Computed values

Task: estimate the r²SCAN result for a Ga atom (bonded to 4 O and 1 H; to 4 O without the defect; 1.95 Å from the defect) at an O vacancy with one H 2.9 Å away (charge -1; as H on metal; the missing O was bonded to 3 In; the metals nearest to the vacant site are In at 1.9 Å, In at 1.9 Å, In at 2.0 Å, Zn at 2.9 Å and Ga at 3.5 Å) in InGaZnO4 (amorphous, quench rate = 3 K/ps) (remark: not checked against measurements; a learned potential made the glass; metals trap two of the electrons, and in HSE06 such forms are almost never as stable as charge +1; includes a lasting rearrangement of the glass; without the cell's charged background, about 0.2 eV higher per unit of positive charge; with the core hole its sign may differ).
Answer: initial-state Ga 1s binding-energy shift (relative to its element's mean in the defect-free film) 0.28 eV and initial-state Ga 1s binding-energy shift (relative to the same atom without the defect) -0.29 eV

Q: What does r²SCAN give for a Ga atom (bonded to 4 O and 1 H; to 5 O without the defect; 2.13 Å from the defect) at an O vacancy holding two H (charge 0; as two H on metals; the missing O was bonded to 3 Ga; nearest metals Ga at 1.8 Å, Ga at 2.1 Å, Ga at 2.2 Å, Ga at 3.1 Å and Zn at 3.4 Å) in amorphous Ga-Zn-O with Ga:Zn = 5:1 (remark: not checked against measurements; a learned potential made the glass; with the core hole its sign may differ)?
A: The initial-state Ga 1s binding-energy shift (relative to its element's mean in the defect-free film) is 0.48 eV and the initial-state Ga 1s binding-energy shift (relative to the same atom without the defect) is 0.43 eV.

Q: What does r²SCAN give for a Ga atom (bonded to 4 O; 3.70 Å from the defect) at an O vacancy holding one H (charge +1; as H on metal; the missing O was bonded to 2 Ga and 2 Zn; nearest metals Ga at 2.2 Å, Zn at 2.4 Å, Ga at 2.4 Å, Zn at 2.6 Å and Ga at 3.5 Å) in amorphous Ga-Zn-O with Ga:Zn = 2:1 (remark: not checked against measurements; a learned potential made the glass; without the cell's charged background, about 0.2 eV higher per unit of positive charge; with the core hole its sign may differ)?
A: The initial-state Ga 1s binding-energy shift (relative to its element's mean in the defect-free film) is -0.06 eV and the initial-state Ga 1s binding-energy shift (relative to the same atom without the defect) is 0.09 eV.

Task: estimate the r²SCAN result for a Ga atom (neighbours O at 1.81, 1.84, 1.88 and 1.98 Å; nearest metal Zn at 2.82 Å; 2.61 Å from the defect) at interstitial H (charge +1; as a hydroxyl; nearest metals Ga at 2.5 Å, Ga at 2.6 Å, Ga at 2.6 Å, Ga at 3.1 Å and Ga at 3.2 Å) in amorphous indium gallium zinc oxide with an atomic ratio of In:Ga:Zn = 1:4:1 (remark: not checked against measurements; a learned potential made the glass; without the cell's charged background, about 0.2 eV higher per unit of positive charge; with the core hole its sign may differ).
Answer: initial-state Ga 1s binding-energy shift (relative to its element's mean in the defect-free film) 0.55 eV and initial-state Ga 1s binding-energy shift (relative to the same atom without the defect) 0.56 eV

Task: estimate the r²SCAN result for a Ga atom (bonded to 4 O; 3.68 Å from the defect) at an O vacancy with one H 3.4 Å away (charge +1; as H on metal; the missing O was bonded to 1 In and 3 Ga; the metals nearest to the vacant site are Ga at 1.8 Å, Ga at 2.0 Å, Ga at 2.2 Å, In at 2.7 Å and Ga at 3.3 Å) in amorphous In-Ga-O with In:Ga = 1:2 (remark: not checked against measurements; a learned potential made the glass; without the cell's charged background, about 0.2 eV higher per unit of positive charge; with the core hole its sign may differ).
Answer: initial-state Ga 1s binding-energy shift (relative to its element's mean in the defect-free film) 0.20 eV and initial-state Ga 1s binding-energy shift (relative to the same atom without the defect) -0.11 eV

Task: estimate the r²SCAN result for a Ga atom (bonded to 4 O; 3.23 Å from the defect) at an O vacancy holding one H (charge -1; as H on metal; the missing O was bonded to 3 In and 1 Zn; nearest metals In at 1.8 Å, In at 2.1 Å, Zn at 2.2 Å, In at 2.3 Å and Ga at 3.2 Å) in amorphous indium gallium zinc oxide with an atomic ratio of In:Ga:Zn = 2:1:1 (remark: not checked against measurements; a learned potential made the glass; it may ionize in a larger cell; metals trap two of the electrons, and in HSE06 such forms are almost never as stable as charge +1; without the cell's charged background, about 0.2 eV higher per unit of positive charge; with the core hole its sign may differ).
Answer: initial-state Ga 1s binding-energy shift (relative to its element's mean in the defect-free film) 0.09 eV and initial-state Ga 1s binding-energy shift (relative to the same atom without the defect) 0.04 eV

Q: What does r²SCAN give for a Ga atom (bonded to 5 O; 3.71 Å from the defect) at an O vacancy (charge +2; the missing O was bonded to 2 Ga and 1 Zn; nearest metals Zn at 2.1 Å, Ga at 2.1 Å, Ga at 2.5 Å, Ga at 3.1 Å and Ga at 3.7 Å) in amorphous Ga-Zn-O with Ga:Zn = 1:1 (remark: not checked against measurements; a learned potential made the glass; includes a lasting rearrangement of the glass; without the cell's charged background, about 0.2 eV higher per unit of positive charge; with the core hole its sign may differ)?
A: The initial-state Ga 1s binding-energy shift (relative to its element's mean in the defect-free film) is -0.11 eV and the initial-state Ga 1s binding-energy shift (relative to the same atom without the defect) is -0.13 eV.

Task: estimate the r²SCAN result for a Ga atom (bonded to 5 O; 3.68 Å from the defect) at an O vacancy holding one H (charge +1; as H on metal; the missing O was bonded to 2 In and 2 Zn; nearest metals Zn at 2.0 Å, In at 2.1 Å, In at 2.1 Å, Ga at 3.7 Å and Ga at 3.7 Å) in amorphous indium gallium zinc oxide with an atomic ratio of In:Ga:Zn = 5:1:6 (remark: not checked against measurements; a learned potential made the glass; includes a lasting rearrangement of the glass; without the cell's charged background, about 0.2 eV higher per unit of positive charge; with the core hole its sign may differ).
Answer: initial-state Ga 1s binding-energy shift (relative to its element's mean in the defect-free film) -0.39 eV and initial-state Ga 1s binding-energy shift (relative to the same atom without the defect) -0.05 eV

Task: estimate the r²SCAN result for a Ga atom (bonded to 4 O; 3.41 Å from the defect) at an O vacancy holding one H (charge +1; as H on metal; the missing O was bonded to 3 Ga; nearest metals Ga at 2.0 Å, Ga at 2.0 Å, Ga at 2.2 Å, Ga at 3.1 Å and Ga at 3.3 Å) in a-Ga2O3 (remark: not checked against measurements; a learned potential made the glass; without the cell's charged background, about 0.2 eV higher per unit of positive charge; with the core hole its sign may differ).
Answer: initial-state Ga 1s binding-energy shift (relative to its element's mean in the defect-free film) 0.26 eV and initial-state Ga 1s binding-energy shift (relative to the same atom without the defect) 0.05 eV

Q: What does r²SCAN give for a Ga atom (bonded to 5 O; 3.17 Å from the defect) at interstitial H (charge +1; as a hydroxyl; nearest metals Ga at 2.4 Å, Ga at 2.5 Å, Zn at 2.9 Å, In at 3.1 Å and Ga at 3.2 Å) in amorphous In-Ga-Zn oxide (In:Ga:Zn = 1:2:1) (remark: not checked against measurements; a learned potential made the glass; without the cell's charged background, about 0.2 eV higher per unit of positive charge; with the core hole its sign may differ)?
A: The initial-state Ga 1s binding-energy shift (relative to its element's mean in the defect-free film) is 0.03 eV and the initial-state Ga 1s binding-energy shift (relative to the same atom without the defect) is -0.03 eV.

Task: estimate the r²SCAN result for a Ga atom (bonded to 4 O; 3.56 Å from the defect) at an O vacancy (charge +2; the missing O was bonded to 2 Ga and 1 Zn; nearest metals Ga at 1.4 Å, Zn at 2.2 Å, Ga at 2.5 Å, Zn at 2.7 Å and Zn at 2.8 Å) in amorphous indium gallium zinc oxide with an atomic ratio of In:Ga:Zn = 2:1:3 (remark: not checked against measurements; a learned potential made the glass; includes a lasting rearrangement of the glass; without the cell's charged background, about 0.2 eV higher per unit of positive charge; with the core hole its sign may differ).
Answer: initial-state Ga 1s binding-energy shift (relative to its element's mean in the defect-free film) 0.07 eV and initial-state Ga 1s binding-energy shift (relative to the same atom without the defect) 0.18 eV

Q: What does r²SCAN give for a Ga atom (with a share of the trapped electrons; neighbours O at 1.86, 1.92 and 2.02 Å; nearest metal In at 2.68 Å; 2.37 Å from the defect) at interstitial H (charge -1; as a hydroxyl; nearest metals Ga at 2.3 Å, Ga at 2.4 Å, In at 2.8 Å, In at 3.0 Å and In at 3.1 Å) in amorphous In-Ga-O with In:Ga = 3:1 (remark: not checked against measurements; a learned potential made the glass; it may ionize in a larger cell; metals trap two of the electrons, and in HSE06 such forms are almost never as stable as charge +1; without the cell's charged background, about 0.2 eV higher per unit of positive charge; with the core hole its sign may differ)?
A: The initial-state Ga 1s binding-energy shift (relative to its element's mean in the defect-free film) is 0.18 eV and the initial-state Ga 1s binding-energy shift (relative to the same atom without the defect) is 0.07 eV.